Compound & System & Theory & Remark & Transition level above valence band of amorphous InGaZnO4 (+1/0) [eV] \\
\hline
N on O's site near the interface of amorphous SiO2 on amorphous InGaZnO4 & 3.0 Å into the amorphous InGaZnO4 from interface 1 & TASK & one site in one model; a metastable level in HSE06; includes a wider rearrangement of the stack; its depth differs with its charge; the same calculation in HSE06 missed its lab check & 1.26 \\